Calculated properties

Calculations on a Cl atom (in Cl5Si2; bonded to Si, and to Cu of the surface; Cl-Si 2.17 Å, Cl-surface Cu 2.55 Å) of reacted Si2Cl6 (split into Cl5Si2 (on Cu) and Cl (on Cu)) on Cu(100) (clean surface) (coverage 0.99 per nm²) with r2SCAN ΔSCF on r2SCAN+rVV10 geometries (remark: its lab check passed, but had no case like this; other products may be lower) yield a BE(Cl 2p3/2) relative to the Fermi edge with single-line experimental calibration of 199.17 eV.
With r2SCAN+rVV10, we obtain for Nb_6 on NH-terminated TiN(111), NH filling every site of the next N layer (lowest flat-lying form) (remark: an idealized termination; the flat form isn't level) a minimum Nb–Nb distance within the cluster of 2.34 Å, a closest contact with a surface N atom of 2.00 Å, an overall charge state of the cluster from Bader charge analysis of 4.05 e, a Hirshfeld net spin population N↑ − N↓ of the cluster of 1.2 Bohr magnetons and an E_adh (vs. isolated cluster at its as-adsorbed geometry, positive if bound) of 9.78 eV.
Calculations on V_O + H near the interface of m-HfO2(001) on amorphous SiO2 (2.5 Å into the monoclinic HfO2 from interface 1) with HSE06 (remark: one site in one model; shallow levels aren't counted; the passivant doesn't stay bonded at the defect; a nearby site is lower; a lower state of another sort isn't counted; includes a wider rearrangement of the stack; its depth differs with its charge) yield a most stable charge state for EF at the valence band maximum of monoclinic HfO2 of 3 e and a q_stable (EF at CBM of m-HfO2) of -1 e.
With RPBE//rev-vdW-DF2, we obtain for the reaction MoCp(CO)2(NO)* + O* → MoCp(CO)(NO)* + CO2* on Mo(321) precovered with 10.8 O per nm² (1.67 nm² cell) (remark: the barrier may be too high, as the path starts above the reactants' lowest state; the layer rearranges into a higher form than its reference, and a lower one may exist; the clean surface's cell may differ in width; the clean surface's value is doubtful) a transition-state destabilisation relative to the clean surface, both energies referenced to the gas (positive = less stable) of 4.25 eV.
With HSE06 on r2SCAN geometries, we obtain for a Ga atom (bonded to 5 O; 3.71 Å from the defect) at an O vacancy holding one H (charge +1; as H on metal; the missing O was bonded to 1 In and 2 Zn; nearest metals Zn at 1.9 Å, In at 1.9 Å, Zn at 1.9 Å, Ga at 3.5 Å and Ga at 3.7 Å) in amorphous 1:2:1 indium-gallium-zinc oxide (remark: such values missed their lab check; a learned potential made the glass; includes a lasting rearrangement of the glass) a ⁷¹Ga quadrupolar coupling constant C_Q of 16.7 MHz.
Calculations on the ligand transfer F* + PCl3 → Cl* + PFCl2, which hands Cl to a top Ga atom (originally bonded to 3 F and 2 O) on fluorinated β-Ga2O3(010), with 11.6 F per nm² (1.37 nm² cell) with HSE06-D3(BJ)//r2SCAN+rVV10 (remark: not checked against measurements; the surface is metastable, as it has a lower form) yield a ΔE_ads before reaction (negative if bound) of -0.82 eV, a reaction energy at infinite separation of both reactants and products of -0.61 eV, an energy change from the separated reactants to the products as adsorbed, desorption not included of -1.15 eV, a reaction energy of the product desorption step of 0.53 eV and a reaction energy from the separated reactants to the separated products, in the surface's lowest form found of -0.76 eV.
With rev-vdW-DF2, we obtain for the reaction RuF5* + AlH2* → RuF4* + AlH2F* on Al/Ru-terminated RuAl(110) (remark: this method missed its lab check; the saddle has no imaginary mode on a rigid slab; a lower minimum lies just before the saddle; the top lies below the separated reactants or products) a barrier height from the separately adsorbed reactants of -0.14 eV.
With r²SCAN, we obtain for interstitial Ir in Si-rich a-SiN:H (13 at.% H) (charge -1, mean over cells' lowest sites) (remark: the glass is a bond-switching model) a net magnetic moment (spin) of 0.0 Bohr magnetons.
With HSE06 ΔSCF on r2SCAN geometries, we obtain for an O atom (neighbours Ga at 1.95 Å (which has 5 O), In at 2.11 Å (5 O), Ga at 2.17 Å (4 O), In at 2.26 Å (6 O); 2.43 Å from the defect) at an O vacancy with one H 2.8 Å away (charge -1; as H on metal; the missing O was bonded to 2 In and 2 Ga; the metals nearest to the vacant site are In at 1.8 Å, Ga at 1.9 Å, In at 2.2 Å, Ga at 2.5 Å and Ga at 3.6 Å) in a-InGaO (In:Ga = 2:1) (remark: not checked against measurements; a learned potential made the glass; metals trap two of the electrons, and in HSE06 such forms are almost never as stable as charge +1; includes a lasting rearrangement of the glass; without the cell's charged background, about 0.2 eV higher per unit of positive charge) an EB(O 1s) − ⟨EB(O 1s, defect-free film)⟩ of -0.20 eV.
With PBEsol on HSE06 geometries, we obtain for the lanthanum-hydrogen pair (La_Zr–H_i) in ordered Hf0.5Zr0.5O2 [Pc] (polar orthorhombic phase, Hf and Zr in alternate (001) planes, charge -1, spin 1/2, about C1 symmetry, nucleus: Hf with 7 O at 2.04 to 2.25 Å, 3.46 Å from the atom with the most spin) (remark: this charge is never the stable one) a net unpaired spin inside the atomic Voronoi polyhedron of 0.012 electrons.
Calculations on the etch step (*Ge)3GeBr + H2O(g) → (*Ge)2GeBr(OH) + *GeH (H2O breaking the Ge-Ge back bond) on Ge(111) whose top-layer Ge atoms each carry one H (1.25 nm² cell) with RPBE//r2SCAN+rVV10 (remark: r2SCAN+rVV10 missed its lab check on barriers) yield an intrinsic barrier from the adsorbed state of 2.55 eV, a relative energy of the transition state, with the separated reactants as zero of 2.53 eV and an energy barrier for the back reaction of 1.15 eV.
Calculations on polar orthorhombic (Pca21) ZrO2 with Ba on 6.25% of the cation sites and W on 6.25% of the cation sites (stress-free, one quasi-random Zr28Ba2W2O64 cell, uniform polarization reversal with oxygen crossing the cation planes, through Pbcm) with LDA (remark: the same calculation in r2SCAN+rVV10 missed its lab check; real films switch at far lower fields) yield an intrinsic switching field from the maximum slope of the energy path, forward of 13.2 MV/cm and a homogeneous-switching coercive field from the path's steepest slope, backward of 12.7 MV/cm.
With rev-vdW-DF2 with spin-orbit coupling, we obtain for parallel bilayer GaS with AbbA BccB stacking (at -4% biaxial strain, sites lettered from the bottom, anions in capitals) (remark: not checked against measurements) a valence band maximum with respect to the top-side vacuum level, at 0.25 of the Γ→K distance of -6.408 eV, a projected weight of the highest-energy valence band state on layer 1 from the bottom of 49 %, a projected weight of the highest-energy valence band state on layer 2 from the bottom of 51 %, an E_CBM(K) − E_vac (top side) of -4.020 eV, a layer-projected weight of the conduction band minimum (CBM) on layer 1 from the bottom of 98 % and a layer-projected weight of the conduction band minimum (CBM) on layer 2 from the bottom of 2 %.
With r²SCAN, we obtain for an N dangling bond (backed by two Si) with added CH3 near the interface of nitrided SiO2 on Si(001) (2.0 Å into the amorphous SiO2 from interface 2) (remark: one site in one model; this method missed its lab check) a length of the C-H bond, charge 0 of 1.070 Å, a harmonic-approximation C-H stretch wavenumber ν̃ at q = 0 of 3288 cm⁻¹, an anharmonic C-H stretch LVM frequency, charge state 0 of 3174 cm⁻¹, a harmonic C–deuterium stretch wavenumber, q = 0 of 2414 cm⁻¹ and an anharmonic C-deuterium stretching vibrational frequency in the 0 charge state of 2352 cm⁻¹.
Calculations on a free-standing 0.42 nm thick (11-20) film of Pd2Al3 [P-3m1] (2 atomic layers) with PBEsol + non-self-consistent spin-orbit coupling on rescaled r2SCAN geometries yield a Fermi-level DOS per atom of 0.737 states/(eV atom).
With binary-encounter-Bethe (BEB) theory on G0W0 levels//ωB97X-D3(BJ), we obtain for gaseous Bi(SH)2 (name: bis(sulfanyl)bismuth) (remark: not checked against measurements) a 50 eV total electron ionisation (EI) cross-section of 14.3 Å², a 70 eV total electron ionisation (EI) cross-section of 14.0 Å², a 100 eV total electron ionisation (EI) cross-section of 12.8 Å², a 200 eV total electron ionisation (EI) cross-section of 9.22 Å², a 500 eV total electron ionisation (EI) cross-section of 5.03 Å² and a 1000 eV total electron ionisation (EI) cross-section of 2.96 Å².